Computed values

formula	symmetry	system	theory	remark	result
diamond (C)	-	nearest-neighbor Be$_\text{C}$–Si$_\text{C}$ pair, charge -1, spin 1/2, about C3v symmetry, nucleus: C with 3 C at 1.52 Å and 1 Si at 1.75 Å, 1.75 Å from the atom with the most spin, mean of 3 alike	r2SCAN on HSE06 geometries	-	Voronoi atomic spin population ρ 0.017 electrons
vacancy-compensated Sc-doped HfO$_2$ in the antipolar Pbca structure, 12.5% Sc on cation sites, 3.12% V_O on O sites	-	film constrained in plane to the (111) net of the polar phase, biaxially strained by 0%, own lowest-energy orientation, alloy modeled by one Hf$_{28}$Sc$_4$O$_{62}$ SQS	r2SCAN+rVV10	-	V per cation 33.04 Å^3; in-plane film stress, averaged over the two in-plane directions (tensile > 0) 0.7 GPa
TaB2	P6/mmm	Mn migration by the vacancy mechanism, on Ta's site, paired with a vacancy of Ta	r²SCAN	this method missed its lab check; the ideal crystal is unstable in this method; an upper bound	Q at fixed vacancy concentration 5.45 eV
ordered Hf$_{0.5}$Zr$_{0.5}$O$_2$	No. 7	nearest-neighbor Sc$_\text{Hf}$–Ta$_\text{Hf}$ pair, chemically ordered alloy, most stable configuration at every charge state	DD-r2SCAN	the supercell may bias an open shell's anisotropy; not checked against measurements	lowest eigenvalue of the elastic dipole tensor in charge state -1, with the Fermi level at the VBM (positive for lattice expansion) -3.6 eV; middle of the three eigenvalues of the elastic dipole P, charge state q = -1, Fermi level pinned at the VBM, P > 0 for expansion 0.6 eV; maximum eigenvalue of the elastic dipole tensor P$_{ij}$ for q = -1 and E$_F$ = E$_{VBM}$ (positive = expansive) 1.6 eV
Ru(0001) with a quarter monolayer of atomic oxygen adsorbed at hcp hollows in a (2×2) arrangement	-	intact adsorbed Si(nPr)(OMe)3, adsorbed at a surface density of 0.57 × 10¹⁴ per cm²	r2SCAN on r2SCAN+rVV10 geometries	-	post-adsorption work function φ 4.32 eV
O_i near the SiO$_2$/4H-SiC(1-100) interface	-	depth 0.1 Å in amorphous SiO$_2$ measured from interface 2, bonds to 1 C and 2 Si in the +2 charge state and to 2 Si in the -2 state	HSE06	one site in one model; one charge is only metastable; its rebonding leaves an atom further out short of a bond; its depth differs with its charge; this method missed its lab check; includes rebonding	optical charge-transition level from charge -1 to 0, relative to the 4H-SiC VBM 0.63 eV; Franck-Condon shift in the final state of the -1 → 0 charge transition 2.79 eV; mass-weighted displacement ΔQ between charge states 0 and -1 12.5 amu^½ Å
amorphous phase of In-Ga-Zn-O with 3:2:1 cation stoichiometry	-	In atom (bonded to 5 O at 2.09 to 2.21 Å), quenched sample no. 4, free of defects	r2SCAN with semicore states	such values missed their lab check, which had only other elements; a learned potential made the glass	¹¹⁵In quadrupolar coupling constant C_Q 265 MHz
N2O adsorbed on α-cristobalite SiO2(101) with 4.9 F per nm²	-	coverage 0.61 per nm², intact	rev-vdW-DF2//r2SCAN+rVV10	not checked against measurements	electronic adsorption energy ΔE$_{ads}$, exothermic negative -0.17 eV
Si(100)-(2×1) slab with one OH at the same end of every dimer in a row and one H at the opposite end	-	O atom (in C4H12O4Ti; bonded to C and Ti, and to Si of the surface) of reacted Ti(OMe)4 (turned into C4H13O5Ti (with OH from the slab, on Si)), adsorbed at a surface density of 0.85 × 10¹⁴ per cm²	r2SCAN ΔSCF on r2SCAN+rVV10 geometries	its lab check passed, but had no case like this; the surface is metastable, as it has a lower form; other products may be lower	O 1s core-level binding energy (CLBE, from the surface's pre-adsorption vacuum level, aligned to one measured peak) 537.02 eV
monoclinic HfO$_2$	-	nearest-neighbor Zr$_\text{Hf}$–Va$_\text{O}$ pair, charge -1, spin 1/2, on the O site with 4 Hf at a mean 2.20 Å, about C1 symmetry, nucleus: Zr with 6 O at 2.12 to 2.28 Å, part of the defect and with the most spin	PBEsol on HSE06 geometries	-	Voronoi atomic spin population ρ 0.337 electrons
bare AlN(10-10)	-	ordered monolayer of the phosphonic acid C4H11O3P (R-PO(OH)2 → RPO3H* + H*, R = butyl, H* on a surface anion)	r2SCAN+rVV10 on rev-vdW-DF2 geometries	this kind of calculation missed its lab check; at one density or more, protons moved, so the layer isn't quite the equation's product; at one density or more, the molecules pull a cation off the surface, and may etch it	packing density with the lowest energy per molecule among 2.59, 3.24 and 4.32 3.24 molecules/nm²
Si(001)/SiO$_2$/HfO$_2$ stack	-	added S atom (bonded to 1 H at 1.34 Å and 1 Si at 2.13 Å with an angle of 97°; 0.4 Å into the amorphous SiO2 from the Si/SiO2 interface at the channel's upper face) at a Si dangling bond (backed by two Si and one O) with added SH (charge 0; at the Si/SiO2 interface at the channel's upper face) in a stack	r2SCAN ΔSCF on HSE06 geometries	atoms' shifts narrowly missed their lab check; one small model of the interface	S 2p3/2 peak position in binding energy (zero at the Si VBM, one-point experimental calibration) 162.06 eV